{"formula": "post-reaction complex of the ligand exchange RhCl3 + AlH3 → RhHCl2 + AlH2Cl in the gas phase", "case": "spin-zero state", "xc": "ωB97X-D3(BJ)", "additional inter-reactant Rh–Al bond distance [Å]": 2.50, "Mayer bond order of the extra rhodium–aluminum bond connecting the two reactant fragments": 0.51, "additional inter-reactant Rh–H bond distance [Å]": 1.51, "Mayer bond order of the extra rhodium–hydrogen bond connecting the two reactant fragments": 0.81, "additional inter-reactant Cl–Al bond distance [Å]": 2.21, "Mayer bond order of the extra chlorine–aluminum bond connecting the two reactant fragments": 0.74}